{"formula": "Ti3Co2Cu3", "sg": "P-62m", "xc": "HSE", "remark": "doubtful: it includes the strain energy of another functional's geometry", "formation energy [eV/atom]": -0.07}
{"formula": "tetragonal HfCoSi(100) slab", "sg": "P4/nmm", "case": "film thickness 9.2 Å", "xc": "HSE", "remark": "doubtful: it includes the strain energy of another functional's geometry", "surface energy [J/m2]": 2.68}
{"formula": "rhombohedral LiIrF6", "sg": "R-3", "xc": "r2SCAN+rVV10", "density of states within about 0.4 eV of the Fermi level [states/eV per atom]": 0.421, "spin polarisation near the Fermi level [%]": -99.64, "largest spin moment on one atom [μB]": 1.036}
{"formula": "tetragonal Pt4Ni5", "sg": "I4/mmm", "xc": "GGA-PBEsol", "density of states within about 0.2 eV of the Fermi level [states/eV per atom]": 1.646, "spin polarisation near the Fermi level [%]": -52.51, "shear modulus (Hill average) [GPa]": 98.51, "Young's modulus (Hill average) [GPa]": 261.1, "elastic constant C11 [GPa]": 400.8, "elastic constant C12 [GPa]": 139.3}
{"formula": "tetragonal Sn3Pb5S2Se4Te2", "sg": "I4/mmm", "xc": "GGA-PBEsol", "remark": "doubtful: the cell and its end members may not have kept one structure", "energy of mixing from Sn4SSe2Te and Pb4SSe2Te in the P4/mmm structure [meV/atom]": 8.904}
{"formula": "CaCu2Si", "sg": "P63/mmc", "xc": "HSE12s", "remark": "doubtful", "density of states within about 0.4 eV of the Fermi level [states/eV per atom]": 0.244}
{"formula": "hexagonal Mg2Eu(10-10) slab", "sg": "P63/mmc", "case": "film thickness 5.4 Å", "xc": "GGA-PBEsol", "work function [eV]": 2.96}
{"formula": "tetragonal Ca2Ni3P4", "sg": "P-4m2", "case": "neutral point defect Ni_P (5-fold site), simulation box of 36 atoms", "xc": "LDA", "density of states within about 0.4 eV of the Fermi level [states/eV per atom]": 0.552}
{"formula": "monoclinic Ru2GeSi", "sg": "P21", "xc": "LDA", "remark": "doubtful: it includes the strain energy of another functional's geometry", "formation energy [eV/atom]": -0.47}
{"formula": "rhombohedral GeSb2Te4", "sg": "R3m", "xc": "r2SCAN+rVV10", "lattice constant a [Å]": 4.227, "lattice constant c [Å]": 42.91}
{"formula": "tetragonal Ca2MgPd4Sb3", "sg": "P-4m2", "case": "neutral point defect Mg_Pd (site 2 of 3), simulation box of 30 atoms", "xc": "HSE", "density of states within about 0.4 eV of the Fermi level [states/eV per atom]": 0.307}
{"formula": "rhombohedral Pd3Tl2Se2", "sg": "R-3m", "case": "point defect Te_Se, sublattice concentration 1/8", "xc": "MS-B86bl", "density of states within about 0.4 eV of the Fermi level [states/eV per atom]": 0.508}